Calculated properties

When Ca2F2MnSb2Zn [R3m] is calculated with DFT-r2SCAN, the density is 4.65 g/cm³, the energy above competing phases is 106 meV/atom and the cohesive energy is 3.83 eV/atom.
When H4K4PdTe [C2/m] is calculated with DFT-r2SCAN, the density is 2.46 g/cm³, the energy above competing phases is 2 meV/atom and the cohesive energy is 2.53 eV/atom.
We ran r²SCAN+U on CaNiO2 [R-3m] and found that its density is 4.88 g/cm³.
We ran DFT-PBE on YbZnGaH (ytterbium zinc gallium hydride) [P4/nmm] and found that its density is 8.23 g/cm³, its energy above competing phases is 48 meV/atom, its cohesive energy is 2.33 eV/atom and its states at Fermi level is 0.53 per eV per atom.
We ran DFT-r2SCAN on alpha-cadmium chromate and found that its density is 4.41 g/cm³, its energy above competing phases is -109 meV/atom and its cohesive energy is 4.36 eV/atom. When CdCrO4 (Cmcm) is measured, the density is 4.5 g/cm³ (orthorhombic, 298 K).
When Y4Pt3 intermetallic [I-43d] is calculated with DFT-r2SCAN, the density is 9.44 g/cm³, the cohesive energy is 5.95 eV/atom and the states at Fermi level is 0.407 per eV per atom.
We ran DFT-r2SCAN on CeThOs4B4 (cerium thorium osmium boride) [F222] and found that its density is 12.96 g/cm³, its energy above competing phases is -4 meV/atom, its cohesive energy is 7.28 eV/atom and its states at Fermi level is 0.55 per eV per atom.
We ran DFT-r2SCAN on Nowotny–Juza lithium zinc phosphide and found that its density is 3.69 g/cm³, its energy above competing phases is -132 meV/atom and its cohesive energy is 2.80 eV/atom.